Calculations on the gas-phase reaction Hdmap → CH3N(CH3)CH2CHCH2 + H2O (Hdmap: 1-dimethylamino-2-propanol) with PBE0-D3(BJ) (remark: the same calculation in ωB97M-V missed its lab check on main-group barriers) yield an Eyring activation enthalpy at 298 K (single step) of 268.2 kJ/mol and a transition-state entropy relative to reactants at 298 K and 1 bar, one step of -2 J/(mol K).
Calculations on the gas-phase reaction GeMe3(OiPr) → GeHMe3 + Me2CO with ωB97M-V//PBE0-D3(BJ) (remark: not checked against measurements) yield a one-step enthalpy of the transition state relative to the reactants at 298 K of 247.8 kJ/mol, a Gibbs free energy of activation at 298 K and 1 bar (one step) of 252 kJ/mol, a Gibbs free energy of activation at 500 K and 1 bar (one step) of 254 kJ/mol and a Gibbs free energy of activation at 700 K and 1 bar (one step) of 256 kJ/mol.
Calculations on the gas-phase reaction Si(OMe)3(O2CH) → SiH(OMe)3 + CO2 with CCSD(T)//PBE0-D3(BJ) (remark: not checked against measurements) yield a one-step enthalpy of the transition state relative to the reactants at 298 K of 236.1 kJ/mol.
Calculations on the gas-phase reaction AlMe3 + H2S → AlMe2(SH) + CH4 with ωB97M(2)//PBE0-D3(BJ) (remark: not checked against measurements; the barrier from the reactants' complex may be much higher) yield an enthalpy of activation, ΔH‡, at T = 298 K for a single step, with separated reactants as the zero of enthalpy of 24.9 kJ/mol.
Calculations on the gas-phase reaction Ru(dmpd)2 + Si(OH)4 → Ru(OSi(OH)3)(dmpd) + Hdmpd (second reactant: a molecular model of a silanol, in a model with no Si-H; surface modeled: silica; Hdmpd: 2,4-dimethyl-1,3-pentadiene, dmpd: 2,4-dimethylpentadienyl) with r²SCAN-D4//ωB97X-D3(BJ) (remark: not checked against measurements; the saddle lies below the separated products; part of the path wasn't followed, so the barrier may be higher) yield a singlet TS enthalpy relative to isolated reactants (T = 298 K) of 28.9 kJ/mol.
With PBE0-D3(BJ), we obtain for the gas-phase reaction Si(OMe)4 + H2O → Si(OH)(OMe)3 + MeOH (remark: not checked against measurements; the barrier from the reactants' complex may be much higher) an enthalpy of activation, ΔH‡, at T = 298 K for a single step, with separated reactants as the zero of enthalpy of 82.8 kJ/mol and a single-step activation entropy from isolated reactants at T = 298 K, p = 1 bar of -170 J/(mol K).
With r²SCAN-D4//PBE0-D3(BJ), we obtain for the gas-phase reaction Sn(tBu)4 → SnH(tBu)3 + Me2C=CH2 (remark: not checked against measurements) a one-step enthalpy of the transition state relative to the reactants at 298 K of 313.5 kJ/mol.
With PBE0-D3(BJ), we obtain for the gas-phase reaction Al(CH3CH(CH2)CH3)2(CH2CHCH2) → AlH(CH3CH(CH2)CH3)(CH2CHCH2) + CH3C(CH2)CH3 (remark: the same calculation in ωB97M-V missed its lab check on main-group barriers; the saddle lies below the separated products; a bond opens before this saddle, over an unknown barrier) an Eyring activation enthalpy at 298 K (single step) of 109.1 kJ/mol and a transition-state entropy relative to reactants at 298 K and 1 bar, one step of 0 J/(mol K).
With r²SCAN-D4//PBE0-D3(BJ), we obtain for the gas-phase reaction Rh(acac)3 + NH3 → Rh(NH2)(acac)2 + Hacac (acac: acetylacetonato) (remark: not checked against measurements; the saddle lies below the separated products; a lower saddle may have been missed; the barrier from the reactants' complex may be much higher) an enthalpy of activation, ΔH‡, at T = 298 K for a single step, with separated reactants as the zero of enthalpy of 113.0 kJ/mol.
With r²SCAN-D4//PBE0-D3(BJ), we obtain for the gas-phase reaction ZrCp2Cl2 + HF → ZrCp2FCl + HCl (remark: not checked against measurements; the barrier from the reactants' complex may be much higher) an enthalpy of activation, ΔH‡, at T = 298 K for a single step, with separated reactants as the zero of enthalpy of -0.5 kJ/mol.
With PW6B95-D3(BJ)//ωB97X-D3(BJ), we obtain for the gas-phase reaction Ru(EtCp)(dmpd) + Si(OH)(NH2)3 → Ru(OSi(NH2)3)(EtCp) + Hdmpd (second reactant: a molecular model of a silanol on nitride; surface modeled: silicon nitride; Hdmpd: 2,4-dimethyl-1,3-pentadiene, dmpd: 2,4-dimethylpentadienyl) (remark: not checked against measurements; the saddle lies below the separated products; part of the path wasn't followed, so the barrier may be higher) a singlet TS enthalpy relative to isolated reactants (T = 298 K) of 75.4 kJ/mol.
With CCSD(T)//ωB97X-D3(BJ), we obtain for the abstraction reaction SiH(CH3)3 + H → Si(CH3)3 + H2 in the gas phase (remark: the same calculation in ωB97M-V missed its lab check on activation energies; a lower saddle may exist) a ΔH‡(298 K) relative to separated reactants on the doublet surface of 13.1 kJ/mol.
Calculations on the gas-phase reaction Ba(NMe2)2 → BaH(NMe2) + MeN=CH2 with ωB97M(2)//PBE0-D3(BJ) (remark: not checked against measurements; the saddle lies below the separated products) yield a one-step enthalpy of the transition state relative to the reactants at 298 K of 105.6 kJ/mol.
With r²SCAN+rVV10//PBE0-D3(BJ), we obtain for the gas-phase reaction RuO3 → RuO + O2 (remark: the same calculation in ωB97M-V missed its lab check on main-group barriers; the saddle lies below the separated products; the products need a change of spin) an Eyring activation enthalpy at 298 K (single step) of 313.3 kJ/mol.
Calculations on the gas-phase abstraction Ir(MeCp)(cod) + CH3 → Ir(cyclo[CH2CH2CHCHCH2CHCHCH])(MeCp) + CH4 (cod: 1,5-cyclooctadiene) with PW6B95-D3(BJ)//ωB97X-D3(BJ) (remark: the same calculation in ωB97M-V missed its lab check on activation energies) yield a ΔH‡(298 K) relative to separated reactants on the doublet surface of 24.7 kJ/mol.
With PBE0-D3(BJ)//ωB97X-D3(BJ), we obtain for the gas-phase reaction RuCp2 + SiH(NH2)3 → RuHCp + Si(NH2)3(cyclo[CHCHCHCHCH]) (second reactant: a molecular model of a hydride on nitride; surface modeled: silicon nitride) (remark: not checked against measurements; the saddle lies below the separated products; another of the model's groups binds in the highest saddle, which may lie too low) a singlet TS enthalpy relative to isolated reactants (T = 298 K) of 197.8 kJ/mol.